Relaxed structures from a DFT study of Hf on Mg's site in MgO (Fm-3m)

They can include metastable forms, forms that only their symmetry keeps from distorting, and reference structures, such as a clean host or a free molecule. Many lattices were held, and may come from another functional. Learned potentials proposed many of the starting structures, and made any amorphous part.

A supercell with the defect (1 Hf, 79 Mg and 80 O atoms, charge +1, net moment 1 μB), relaxed in HSE06:
160
Lattice="4.2038 8.4076 -8.4076 8.4076 8.4076 4.2038 8.4076 -8.4076 4.2038" pbc="T T T"
O 6.3 6.311 -6.311
Mg 8.418 6.305 -6.299
Mg 6.338 8.408 -6.272
O 8.417 8.408 -6.298
Mg 8.419 10.51 -6.299
Mg 4.203 6.267 -6.241
O 8.395 2.106 -4.206
Mg 10.446 2.14 -4.204
O 2.102 4.204 -4.204
Mg 4.203 4.196 -4.193
O 6.302 4.207 -4.205
Mg 8.397 4.212 -4.205
O 10.512 4.199 -4.205
O 4.202 6.301 -4.191
Mg 6.31 6.305 -4.193
O 8.408 6.304 -4.205
Mg 10.51 6.309 -4.203
O 6.31 8.408 -4.195
Mg 8.416 8.408 -4.196
O 10.512 8.408 -4.202
O 8.408 10.511 -4.205
Mg 10.51 10.506 -4.203
O 10.512 12.616 -4.205
O 12.611 14.73 -4.203
Mg 6.306 0 -2.102
O 8.398 0 -2.097
Mg 10.475 0 -2.069
O 2.097 2.097 -2.096
Mg 4.215 2.102 -2.106
O 6.306 2.103 -2.102
Mg 8.397 2.102 -2.098
O 10.514 2.097 -2.107
O 14.707 2.097 -2.107
O 4.202 4.201 -2.098
Mg 6.306 4.204 -2.102
O 8.409 4.201 -2.106
Mg 10.505 4.21 -2.099
O 12.611 4.199 -2.105
Mg 14.716 4.209 -2.098
O 6.306 6.305 -2.102
Mg 8.409 6.303 -2.107
O 10.512 6.303 -2.105
Mg 12.612 6.309 -2.103
O 14.71 6.303 -2.104
Mg 6.306 8.408 -2.102
O 8.41 8.408 -2.106
Mg 10.516 8.408 -2.107
O 12.613 8.408 -2.105
Mg 14.708 8.408 -2.108
Mg 8.409 10.512 -2.107
O 10.512 10.512 -2.105
Mg 12.612 10.506 -2.103
O 14.71 10.512 -2.104
Mg 10.505 12.606 -2.099
O 12.61 12.616 -2.105
Mg 14.716 12.606 -2.098
O 12.609 -0.001 -2.03
Mg 12.61 2.14 -2.038
Mg 6.311 -2.105 0.001
O 8.408 -2.103 0
Mg 10.502 -2.103 0.011
Hf 0 0 0
O 2.175 0 -0.001
Mg 4.24 0 0.002
O 6.31 0 0.003
Mg 8.4 0 0.009
O 10.502 0 0.01
Mg 12.609 0 0.036
Mg 2.166 2.14 0.001
O 4.216 2.106 0.002
Mg 6.311 2.105 0.002
O 8.408 2.104 0.001
Mg 10.502 2.103 0.011
O 12.609 2.106 0.012
Mg 14.717 2.102 0.011
Mg 4.215 4.212 0.001
O 6.31 4.207 0.001
Mg 8.408 4.196 -0.011
O 10.509 4.204 0
Mg 12.611 4.212 0.011
O 14.709 4.2 -0.001
Mg 16.804 4.196 -0.001
Mg 6.302 6.306 -0.011
O 8.41 6.302 -0.013
Mg 10.517 6.305 -0.011
O 12.611 6.304 -0.001
Mg 14.708 6.303 -0.002
O 16.803 6.302 -0.002
Mg 18.853 6.267 -0.001
Mg 8.41 8.408 -0.036
O 10.517 8.408 -0.01
Mg 12.619 8.408 -0.009
O 14.71 8.408 -0.003
Mg 16.779 8.408 -0.002
O 18.845 8.408 0.001
Mg 10.517 10.511 -0.011
O 12.611 10.511 -0.001
Mg 14.708 10.512 -0.001
Mg 8.409 6.268 2.038
O 8.41 8.408 2.029
O 4.204 -4.204 2.102
Mg 6.303 -4.198 2.098
O 8.409 -4.208 2.105
Mg 10.514 -4.198 2.099
O 6.309 -2.104 2.104
Mg 8.407 -2.099 2.103
O 10.507 -2.104 2.105
Mg 12.61 -2.105 2.107
Mg 6.311 0 2.108
O 8.406 0 2.105
Mg 10.503 0 2.107
O 12.609 0 2.106
O 6.309 2.105 2.104
Mg 8.407 2.099 2.103
O 10.507 2.105 2.105
Mg 12.61 2.104 2.107
O 14.713 2.103 2.102
O 4.204 4.204 2.102
Mg 6.303 4.198 2.098
O 8.409 4.208 2.105
Mg 10.514 4.198 2.099
O 12.61 4.207 2.106
Mg 14.713 4.204 2.102
O 16.816 4.207 2.098
O 6.312 6.311 2.107
O 10.505 6.311 2.108
Mg 12.622 6.305 2.098
O 14.713 6.305 2.102
Mg 16.804 6.305 2.106
O 18.922 6.31 2.096
Mg 10.544 8.407 2.068
O 12.621 8.408 2.097
O 8.408 -6.323 4.203
Mg 8.408 -4.178 4.204
O 10.507 -4.208 4.205
O 8.407 -2.103 4.204
Mg 10.508 -2.099 4.203
O 12.611 -2.103 4.205
Mg 8.408 0 4.204
O 10.507 0 4.202
Mg 12.603 0 4.196
O 14.709 0 4.195
O 8.408 2.103 4.204
Mg 10.509 2.099 4.203
O 12.611 2.103 4.205
Mg 14.709 2.102 4.193
O 16.817 2.106 4.191
Mg 8.407 4.178 4.204
O 10.506 4.208 4.205
Mg 12.622 4.196 4.205
O 14.717 4.201 4.205
Mg 16.816 4.212 4.193
Mg 10.574 6.267 4.204
O 12.624 6.301 4.206
Mg 16.816 2.141 6.241
Mg 12.6 -2.103 6.299
O 12.602 0 6.298
Mg 14.681 0 6.272
Mg 12.601 2.103 6.299
O 14.719 2.097 6.311
